First-principles data

## Y₅Ni₂Bi in I4/mcm
r2SCAN results
total magnetic moment per atom: 0.00 μB/atom

## PdSiSe3 in C2/m
r2SCAN results
total magnetic moment per atom: 0.00 μB/atom

## Cu₃InBi₂ in Cmcm
r2SCAN+rVV10 results
total magnetic moment per atom: 0.00 μB/atom

## Mg₂CrN₃ in Cmc2₁
r2SCAN+rVV10 results
total magnetic moment per atom: 0.17 μB/atom

## SnGe₂Si in I4̄2d
r2SCAN+rVV10 results
total magnetic moment per atom: 0.00 μB/atom

## La₅CuBi₃ in P6₃/mcm
r2SCAN+rVV10 results
total magnetic moment per atom: 0.28 μB/atom

## Ba₃Ho₄O₉ in R32
r2SCAN+rVV10 results
remark: 4f moments left out
total magnetic moment per atom: 0.00 μB/atom

## ZnGeTeO₆ in P4₂nm
r2SCAN results
total magnetic moment per atom: 0.00 μB/atom

## Sr₂Ag₂Al in Fdd2
PBEsol results
total magnetic moment per atom: 0.00 μB/atom

## BaAu2Sb2 in P21/m
r2SCAN+rVV10 results
total magnetic moment per atom: 0.00 μB/atom

## Ag₃(NO₃)Se in P2₁3
r2SCAN+rVV10 results
total magnetic moment per atom: 0.00 μB/atom

## Dy5Cd in Cmmm
r2SCAN results
remark: 4f moments left out
total magnetic moment per atom: 0.00 μB/atom

## Ca₃MgFe₂(CO₃)₆ in P1̄
r2SCAN+U results
total magnetic moment per atom: 0.00 μB/atom

## SrB2O4 in Pbcn
HSE06 results
total magnetic moment per atom: 0.00 μB/atom

## LiMnSi₂O₆ in C2/c
r2SCAN+U results
total magnetic moment per atom: 0.00 μB/atom

## La₃AlTe₆ in Cmc2₁
HSE06 results
total magnetic moment per atom: 0.00 μB/atom